the reaction (CH3)3CNH2* + O* → CH3C(CH2)(CH3)NH2* + OH* on Mo(110) was studied in RPBE//rev-vdW-DF2, where its activation barrier with respect to the separately adsorbed reactants equals 1.75 eV.

Within r2SCAN+rVV10//rev-vdW-DF2, the reaction of adsorbed HI with adsorbed Cl to form adsorbed HCl and adsorbed I on ruthenium (0001) (remark: the same calculation in rev-vdW-DF2 missed its lab check; a lower minimum lies just before the saddle) is found to have an activation barrier with respect to the separately adsorbed reactants of 0.00 eV.

Within r2SCAN+rVV10//rev-vdW-DF2, the conversion of adsorbed CH2CHCCHCHCHC and adsorbed oxygen into adsorbed CHCHCCHCHCHC and adsorbed OH on Rh(111) (remark: the same calculation in rev-vdW-DF2 missed its lab check; the slab's lower magnetic state isn't used) is found to have an activation barrier with respect to the separately adsorbed reactants of 1.41 eV.